Computed values

amorphous InGaZnO4, O atom (bonded to 2 In, 1 Ga and 1 Zn; 3.93 Å from the defect) at an O vacancy (charge 0; the missing O was bonded to 1 In and 2 Ga; nearest metals Ga at 1.6 Å, Ga at 1.8 Å, In at 2.3 Å, Zn at 2.9 Å and Zn at 3.0 Å); r2SCAN meta-GGA (remark: not checked against measurements; a learned potential made the glass; with the core hole its sign may differ); ΔEB(O 1s, initial state) with respect to the pristine-film O average: 0.05 eV; initial-state O 1s core-level shift (CLS) from the same atom's binding energy in the pristine structure: 0.04 eV